Task: estimate the DFT (r2SCAN) result for SnCdNaKS4(100) (I-4, #82) (10.5 Å film).
Answer: electron affinity 3.94 eV

Task: estimate the DFT-PBEsol result for the (11-20) surface of Sr2CuO2Br (R-3m) (8.0 Å film).
Answer: electron affinity 1.68 eV

Task: estimate the DFT-PBEsol result for ordered Cd0.25Zn0.75S0.5Te0.5(11-20) (P3m1, #156) (8.3 Å film).
Answer: electron affinity 3.77 eV

Task: estimate the DFT (r2SCAN) result for the (10-10) surface of CsIBr2 (R-3m) (11.1 Å film).
Answer: electron affinity 3.98 eV

Task: estimate the N12-SX result for HgCd2SeTe2(010) (Cm, #8) (4.5 Å film).
Answer: electron affinity 3.19 eV

Task: estimate the SOGGA result for a sheet of Sn2O3 (R-3) (2 layers).
Answer: electron affinity 2.53 eV

Q: What does DFT (r2SCAN) give for substitutional vanadium on the tungsten site (next to 5 S and 1 Te) in a sheet of ordered WS1.5Te0.5 (1 in 12) (remark: doubtful)?
A: The electron affinity is 5.67 eV.

Task: estimate the r2SCAN+rVV10 result for a freestanding sheet of TlCaI3 (P21/m, #11) (3 layers).
Answer: electron affinity 2.60 eV

Q: What does DFT (r2SCAN) give for CrNaK2F6(110) (Fm-3m, #225) (5.8 Å film)?
A: The electron affinity is 1.84 eV.

Task: estimate the DFT (r2SCAN) result for Al2InNP2(100) (Imm2, #44) (7.5 Å film).
Answer: electron affinity 3.79 eV

Task: estimate the DFT-PBEsol result for BaLi2SiTe4(100) (I-42m, #121) (3.7 Å film).
Answer: electron affinity 3.65 eV

Task: estimate the SCAN+rVV10 result for the (010) surface of BaAgBiSe3 (P21/m) (4.3 Å film).
Answer: electron affinity 3.03 eV